Computed values

zinc-blende GaAs, Cl on the As site, neutral charge state, relaxed off-site Cl configuration by HSE06 → Cl–Ga distance for the 2 nearest Ga atoms among the neighbors of Cl and of its initial site 2.41 Å, d(Cl–Ga) for the 3rd–4th closest Ga atoms among the neighbours of Cl and of its original site 2.96 Å